- a-InGaZnO₄, Zn atom (bonded to 4 O at 1.89 to 2.01 Å) (the higher in coupling of 2 such), non-defective cell, melt-quench realization 6: HSE06 on r²SCAN geometries (remark: such values missed their lab check; a learned potential made the glass) C_Q (e²qQ/h) of ⁶⁷Zn 29.3 MHz